First-principles data

Within TASK on r²SCAN geometries, MgZnO2 (Pmc21) with Al on 3.12% of the Zn sites (6.6×10²⁰ cm⁻³) (ordered alloy, periodic array of neutral dopants, at the undoped r2SCAN lattice, no spin-orbit coupling) (remark: the same calculation in HSE06 missed its lab check) is found to have an optical effective mass along a (undoped host with as many electrons in rigid bands) of 0.446 m_e, an optical effective mass along b (undoped host with as many electrons in rigid bands) of 0.473 m_e and an optical effective mass along c (undoped host with as many electrons in rigid bands) of 0.458 m_e.